HI on 1 ML H-capped Si(111) (one H atop each top Si) (molecular adsorption, coverage 0.87 nm⁻²) was studied in ωB97M-V//r2SCAN+rVV10 (remark: not checked against measurements), where its adsorption energy (negative if bound) equals -0.15 eV.

Within PBE0-D4//rev-vdW-DF2, solid Pt(C10H5F7NO)2 (C10H5F7NO has SMILES [O-]C(=Cc1ccccn1)C(F)(F)C(F)(F)C(F)(F)F) (hypothetical molecular crystal built by substitution into the Pd analogue's structure, P21/c, 2 f.u. per primitive cell) (remark: the same calculation in rev-vdW-DF2 missed its lab check on differences between like compounds) is found to have an energy of sublimation in the static-lattice approximation of 152.1 kJ mol⁻¹, a ΔH_subl at 298 K (est., static energy less 2RT) of 147.1 kJ mol⁻¹ and a D4 contribution to ΔE_sub (static) of 171.8 kJ mol⁻¹.

Within r2SCAN, a Ga atom (bonded to 4 O; 3.93 Å from the defect) at an O vacancy holding two H (charge 0; as two H on metals; the missing O was bonded to 2 In and 1 Zn; nearest metals In at 2.1 Å, In at 2.5 Å, Zn at 2.5 Å, Zn at 2.6 Å and Zn at 3.7 Å) in InGaZnO4 (amorphous, low density, 4.75 g/cm³) (remark: not checked against measurements; a learned potential made the glass; with the core hole its sign may differ) is found to have a ΔE_B(Ga 1s, initial state) with respect to the pristine-film Ga average of 0.00 eV and a Ga 1s binding energy shift in the initial-state approximation, relative to the same atom without the defect of -0.28 eV.

Within RPBE//rev-vdW-DF2, CO2* → CO* + O* on Ru(0001) precovered with 5.9 × 10¹⁴ CO cm⁻² (slab area 1.02 × 10⁻¹⁴ cm² per cell) is found to have an activation barrier for the back reaction starting from separately adsorbed products of 1.56 eV and a difference in gas-referenced transition-state energy between the covered and clean surfaces (covered − clean) of 0.36 eV.

Within r2SCAN+rVV10, gallium- and niobium-codoped HfO2, space group Pbcn (No. 60), cation-site fractions 12.5% Ga and 12.5% Nb (no applied stress, one SQS realization with cell contents Hf24Ga4Nb4O64) is found to have a mean Bader charge on Ga atoms of 2.04 e, a mean Bader charge on Hf atoms of 2.73 e, a mean Bader charge on Nb atoms of 2.90 e and a mean Bader charge on O atoms of -1.33 e.

a V_O filled by one H in amorphous In-Zn-O, In:Zn = 1:3 (site-averaged value) was studied in HSE06 (relaxed in HSE06) (remark: a learned potential made the glass; not checked against measurements; leaves out levels buried in the valence band, so may be too shallow; some of its traps are shallow in r2SCAN, and may ionise in a larger cell), where its E_d − E_C (filled KS defect level), q = -1 equals -0.61 eV.

an isolated neutral Sc–In atom pair (lowest state found, E(AB) − E(A) − E(B)) was studied in scalar-relativistic MP2 (remark: not checked against measurements; less sure, as one determinant describes the pair poorly), where its interaction energy at a separation of 2 Å equals 3.218 eV.

Ge substituting for In at the (110) antiphase boundary in indium arsenide (F-43m, no. 216) (after shear displacement parallel to the boundary plane, starting from the ideal structure, defect charge q = +1) was studied in HSE06 on r2SCAN geometries (remark: not checked against measurements; the reference site may not be converged), where its ΔE_seg (site adjacent to the fault plane, nearest position, negative = segregation favored) equals -0.403 eV.

the P21/c monoclinic phase of Hf0.5Zr0.5O2 with Zn dopants at 9.38% of cation sites and charge-neutralizing O vacancies at 4.69% of sites (no applied stress, one SQS realization with cell contents Zr15Hf14Zn3O61) was studied in r2SCAN (remark: not checked against measurements), where its average high-frequency dielectric constant ε_∞ equals 4.57.

Butanal adsorbed on methylated amorphous SiO2 as a model for SiOCH, with 2.8 Si–CH3 nm⁻² and 1.4 OH nm⁻² (1.45 nm² of surface per supercell) was studied in transition-state theory on r2SCAN+rVV10 (remark: not checked against measurements; one patch of a glass that a learned potential made; the slab may have a lower form), where its Arrhenius activation energy E_a,des for desorption of the intact molecule, T = 250 °C equals 0.73 eV, its log10(A_des / s⁻¹) for molecular desorption at 250 °C equals 17.4, its log10 of the molecular desorption rate constant in s⁻¹ at 150 °C equals 8.7, its log10 of the molecular desorption rate constant in s⁻¹ at 250 °C equals 10.3, its log10 of the molecular desorption rate constant in s⁻¹ at 350 °C equals 11.5 and its log10 of the molecular desorption rate constant in s⁻¹ at 450 °C equals 12.2.

Within PBE0-D3(BJ), the gas-phase reaction BCl2(OH) → BCl(OH) + Cl is found to have an interatomic distance from boron to the chlorine atom of the leaving ligand in the reactant of 1.761 Å, a total Mayer-Wiberg bond order to the leaving ligand of 1.14, a relaxed bond stiffness (inverse compliance) of the bond being cleaved of 332 N/m, a total Bader charge of the departing ligand in the reactant complex of -0.72 e and a bond snapping energy (electronic, unrelaxed fragments) of 504 kJ mol⁻¹.

Within ωB97X-D3(BJ), the gas-phase oxidative addition Rh(EtCp)(CO) + SiH4 → RhH(EtCp)(SiH3)(CO) is found to have a Rh partial charge in the first reactant (Hirshfeld scheme) of 0.21 e, a length of the reacting Si–H bond in the second reactant of 1.48 Å, a Mayer's bond order for the reacting silicon-hydrogen bond in the second-listed reactant of 0.96 and a Hirshfeld partial charge on the Si atom of the second reactant of 0.29 e.

gaseous MnO2Cl⁻ (quartet, anion of: chlorodioxomanganese) was studied in B2GP-PLYP-D3(BJ)//ωB97X-D3(BJ) (remark: a ground state's spin is unsure; spin-contaminated), where its ΔE_elec (doublet − quartet) equals -1.21 eV.

Within r2SCAN+rVV10//rev-vdW-DF2, the splitting of an adsorbed O2 molecule into 2 O adatoms on O-precovered Rh(111), initial O coverage 9.9 nm⁻² (slab area 1.01 × 10⁻¹⁴ cm² per cell) (remark: not checked against measurements; the layer rearranges into a higher form than its reference, and a lower one may exist; the search may have missed a lower arrangement of the layer; the slab's lower magnetic state isn't used) is found to have a Δ_rE for separately adsorbed species of -1.67 eV.

Within LAK on r2SCAN geometries, an H atom (neighbours Ga at 1.69 Å (which has 4 O), Ga at 1.72 Å (3 O); nearest O at 2.54 and 2.59 Å) at an O vacancy holding one H (charge 0; as H on metal; the missing O was bonded to 3 Ga; nearest metals Ga at 1.6 Å, Ga at 2.0 Å, Ga at 2.1 Å, Ga at 3.3 Å and Ga at 3.4 Å) in amorphous Ga2O3 (remark: not checked against measurements; a learned potential made the glass; this form is never the stable one in HSE06) is found to have an isotropic hyperfine constant A_iso of ¹H of 97 MHz, a ¹H HFCC (smallest-magnitude principal component) of 84.0 MHz, a principal ¹H hyperfine coupling constant of intermediate magnitude of 87.0 MHz and a ¹H hyperfine coupling tensor principal component (largest in magnitude) of 120 MHz.

H at an interstitial site neighboring Si-site Ti in beta-silicon nitride (charge 0, spin 1/2, about Cs symmetry, nucleus: Si with 4 N at 1.67 to 1.78 Å, 2.81 Å from the atom with the most spin) was studied in PBEsol on HSE06 geometries (remark: the isotropic part lacks core polarization), where its isotropic part of the ²⁹Si hyperfine tensor equals -45.2 MHz and its anisotropic ²⁹Si hyperfine constant b (A∥ = a + 2b) equals -1.01 MHz.

the Co(CO)⁻ + NO channel of dissociative attachment to Co(CO)(NO) in the gas phase was studied in B2GP-PLYP-D3(BJ)//ωB97X-D3(BJ) (remark: not checked against measurements), where its 0 K thermochemical threshold energy equals 1.12 eV.

the reaction PtCl* + H* → Pt* + HCl* on Si-terminated PtSi(011) (axes b < a < c) was studied in RPBE//rev-vdW-DF2 (remark: only an estimate, as no saddle converged; the top lies below the separated reactants or products), where its activation energy relative to the separately adsorbed reactants equals 1.68 eV.

P at a substitutional site in copper (Fm-3m, no. 225) (108-atom host supercell) was studied in r2SCAN, where its Bader charge on P equals -0.57 e, its closest P-Cu contact equals 2.53 Å, its off-center displacement of P equals 0.00 Å, its P coordination number (CN) equals 12, its relaxation volume equals 1.1 Å³ and its isotropic part of the elastic dipole tensor equals 1.2 eV.

a freestanding (001)-oriented HfO2 thin film 2 cation layers thick, cut from the ferroelectric orthorhombic Pca2_1 phase (polar c axis, 26 Å² surface cell with 2 H2O adsorbed per face and 1 H⁺ moved from the P+ face to the P− face) was studied in r2SCAN+rVV10 (remark: not checked against measurements), where its surface stress along the 5.01 Å cell edge (tensile positive) equals -0.66 N/m, its surface stress f_⊥ (perpendicular to the 5.01 Å cell edge, positive for tension) equals -1.04 N/m and its shear surface stress along the 5.01 Å cell edge (absolute value) equals 0.62 N/m.

Within scalar-relativistic r2SCAN, an isolated pair of neutral He and Ne atoms (lowest electronic state found, spin-unrestricted) is found to have a net number of unpaired electrons at 0.6 Å of 0.00, a net number of unpaired electrons at 0.7 Å of 0.00, a net number of unpaired electrons at 0.8 Å of 0.00, a net number of unpaired electrons at 0.9 Å of 0.00, a net number of unpaired electrons at 1 Å of 0.00 and a net number of unpaired electrons at 1.1 Å of 0.00.

H at an interstitial site neighboring antisite C on the Si sublattice in 4H-silicon carbide (4H polytype, charge 0, Cs symmetry, local vibrational mode: the 5th highest of 5, mostly of atoms other than the defect's H and C, in a phonon gap) was studied in r2SCAN (remark: its lab check passed, but had no case like this), where its mode frequency (harmonic) equals 674 1/cm, its harmonic vibrational frequency of the deuterated defect (H → D) equals 662 1/cm, its harmonic LVM frequency (defect carbon as ¹³C instead of ¹²C) equals 674 1/cm and its harmonic wavenumber for ¹²C → ¹³C isotopic substitution at a site 1.10 Å from the H atom of the defect equals 662 1/cm.

Within B2GP-PLYP-D3(BJ)//ωB97X-D3(BJ), the gas-phase ion-pair formation e⁻ + SiF2(OMe) → SiF(OMe)⁺ + F⁻ + e⁻ (remark: not checked against measurements) is found to have a 0 K thermochemical threshold energy of 10.54 eV.

the reaction Al(CH3)3* → Al(CH3)2* + CH3* on Al-terminated RuAl(100) precovered with 2.5 acac per nm² (1.61 nm² cell, acac: acetylacetonate) was studied in harmonic transition-state theory on RPBE//rev-vdW-DF2 (remark: may be too fast, as any rise to the separated fragments isn't counted; the reactant is unbound in this method, so this means little), where its log10(k_f/s⁻¹) at 200 °C equals -5.3, its log10(k_f/s⁻¹) at 300 °C equals -2.2 and its log10(k_f/s⁻¹) at 400 °C equals -0.1.

the dipolar dissociation (DD) channel e⁻ + CF3CN → [CF3C]⁻ + N⁺ + e⁻ (gas phase) (parent molecule: trifluoroacetonitrile) was studied in CCSD(T)//ωB97X-D3(BJ) (remark: not checked against measurements), where its 0 K thermochemical threshold energy equals 21.14 eV.

An In atom (bonded to 6 O at 2.12 to 2.40 Å) in a-In-Ga-O (cation ratio In:Ga = 1:5) (no defects, quench #2) was studied in LAK on r2SCAN geometries (remark: such values missed their lab check, which had only other elements; a learned potential made the glass), where its QCC C_Q for In-115 equals 153 MHz.

Within r2SCAN+rVV10, t-Hf0.5Zr0.5O2:Dy (P42/nmc) with 12.5% Dy on the cation sublattice and 3.12% charge-compensating V_O on the O sublattice (no applied stress, one SQS realization with cell contents Hf14Zr14Dy4O62) (remark: the tetragonal cell is distorted, and is tetragonal only on average; nearer to cubic than to tetragonal) is found to have a volume/cation of 33.67 Å³.

Within LDA, polar orthorhombic (Pca21) Hf0.5Zr0.5O2 with La on 6.25% of the cation sites, Sc on 6.25% of the cation sites and compensating vacancies on 3.12% of the O sites (stress-free, one quasi-random Hf14Zr14La2Sc2O62 cell, single domain, axis 1 the long one and 3 along the polarization as counted from fluorite) (remark: not checked against measurements; the polar phase is strongly distorted) is found to have a piezoelectric coefficient e33 of -0.28 C/m2, a piezoelectric coefficient e31 of 0.79 C/m2, a piezoelectric coefficient e32 of -0.58 C/m2, a piezoelectric coefficient e15 of 0.35 C/m2 and a piezoelectric coefficient e24 of 0.91 C/m2.

Within HSE06, oxygen vacancy near the a-HfO2/a-In2O3 interface (0.7 Å into the amorphous HfO2 from interface 2, total charge +1, reaction: H in the O vacancy → the vacancy + H on a nearby anion) (remark: one path at one site in one model; may include a change elsewhere in the stack; not checked against measurements) is found to have an E_a (forward) of 1.91 eV.

Within B2GP-PLYP-D3(BJ)//ωB97X-D3(BJ), the gas-phase dissociative ionization e⁻ + Cr(OH) → Cr + OH⁺ + 2 e⁻ (remark: not checked against measurements) is found to have a 0 K thermochemical threshold energy of 16.47 eV.

substitutional Ru at a lattice site 4.0 Å below the stepped Mo(321) surface was studied in r2SCAN+rVV10 on rescaled rev-vdW-DF2 geometries (remark: the same calculation in rev-vdW-DF2 missed its lab check on pure metals), where its reaction energy ΔE for host + Ru(s) → Ru-substituted host + Mo(s) equals 0.54 eV.

oxygen vacancy near the a-Al2O3/a-InGa3Zn2O8 interface (5.1 Å into the amorphous Al2O3 from interface 2, total charge 0, reaction: the O vacancy + H2 → 2 H on its cations) was studied in HSE06 (remark: one path at one site in one model; not checked against measurements), where its ΔE_TS vs. neutral site + H2(g) equals 1.48 eV and its final-state energy relative to the isolated neutral site and gas-phase H2 equals -0.34 eV.